Formula; Space group; System; Functional; Remark; Result
Ni₅Pd; P-3m1, #164; (11-20)-oriented surface, 7.6 Å film; r²SCAN+rVV10; -; magnetic moment per atom 0.68 μ_B/atom
ZrLiCsF₆; P312, #149; -; LDA; doubtful: it includes the strain energy of another functional's geometry; formation energy per atom -3.69 eV atom⁻¹